DFT results

Within r2SCAN+rVV10, a (010) slab of monoclinic K3CeP2S8 in P21/c, monoclinic (top layer K, then K and S) is found to have a moment within spheres of topmost atoms (Ce) of 0.99 μB.
Vacancy-mediated potassium self-diffusion in trigonal Fr2KI3 in P-3m1, trigonal (ion charge: 1, path: the easiest) was studied in HSE06 on a learned potential's paths, where its migration barrier equals 0.66 eV.
Within r2SCAN+rVV10 with HSE06 band edges, magnesium at the gallium position in tetragonal Ga4Sb3As in I-42m, tetragonal is found to have a transition level above valence band (0/-1) of 0.02 eV and a transition level below conduction band (0/-1) of 0.85 eV.
A (1-11) slab of triclinic C18H20CuN4O6 in P-1, triclinic (top layer H, then OH4, from the bulk band edges) was studied in hybrid DFT (HSE06), where its electron affinity equals 2.84 eV.
Within r2SCAN+rVV10 with HSE06 band edges, fluorine at the oxygen position in orthorhombic Bi3B5O12 in Pnma, orthorhombic (4c site (0.34, 0.25, 0.15), most favorable growth conditions for this defect) is found to have a formation energy with Fermi level at valence band top (charge +1) of -2.14 eV, a formation energy with Fermi level at valence band top (charge 0) of 1.36 eV and a formation energy with Fermi level at valence band top (charge -1) of 5.64 eV.
Within r2SCAN with HSE06 band edges, Na vacancy in K5Na3Mo4O16 in P1 (site 1a at 0.34 0.67 0.68, in the growth that favours it most) is found to have a formation energy with Fermi level at valence band top (charge +1) of 0.72 eV, a formation energy with Fermi level at valence band top (charge 0) of 1.79 eV and a formation energy with Fermi level at valence band top (charge -1) of 3.56 eV.
Within hybrid DFT (HSE06), a (110) slab of triclinic Ge7Si25 in P1, triclinic (top layer Ge4Si4, then Ge2Si6, from the bulk band edges) is found to have an ionization energy of 5.06 eV.
A missing oxygen atom in wolframite-type InVO4 in P2/c, monoclinic (4g position, fractional coordinates 0.29, 0.4, 0.04, growth environment where the defect forms most readily) was studied in r2SCAN with HSE06 band edges (remark: further charges may be stable), where its formation energy with Fermi level at valence band top (charge +2) equals -3.22 eV, its formation energy with Fermi level at valence band top (charge +1) equals -0.80 eV and its formation energy with Fermi level at valence band top (charge 0) equals 1.80 eV.
Within DFT (r2SCAN), the (010) surface of AgGaS2 in Pna21 (ending in S over AgGa) is found to have an outer atoms move out from slab middle (S) of 0.36 Å.
Within DFT (r2SCAN), the (111) surface of Cs2PtH6 in Fm-3m (ending in Cs over 3 H) is found to have a computed gap at face of 4.25 eV.
Within DFT (r2SCAN), the (010) surface of LiB6C in Amm2 (ending in Li over 2 B) is found to have a surface energy of 2.33 J/m2.
Within hybrid DFT (HSE06), cobalt hopping between interstitial positions in cuprite Cu2O in Pn-3m, cubic (+1 charge state, unpaired electrons: 2) (remark: The search reached its limit of time before it had tried every likely hop, so a lower path is likelier than usual) is found to have a migration barrier (in all three dimensions) of 0.67 eV.
A (111) slab of ceria (CeO2) in Fm-3m, cubic (top layer O, then Ce, from the bulk band edges) was studied in hybrid DFT (HSE06), where its electron affinity equals 3.81 eV. Experiment gives CeO2 (Fm-3m) an electron affinity of 4 eV (from conduction band minimum versus vacuum).
Oxygen hopping between interstitial positions in Ni was studied in DFT (r2SCAN), where its migration barrier (in all three dimensions) equals 0.70 eV.
Al on Zr's site next to interstitial H in monoclinic ZrO2 in P21/c was studied in DFT (r2SCAN), where its transition level above valence band (+1/0) equals -0.02 eV and its transition level above valence band (0/-2) equals 3.57 eV.
Within hybrid DFT (HSE06), a (10-14) slab of rhombohedral Ca4MgSe5 in R-3m, rhombohedral (top layer Se (out of CaSe), then Ca (out of CaSe), Se (out of CaSe), Ca (out of CaSe) and MgSe, from the bulk band edges) is found to have an ionization energy of 6.18 eV.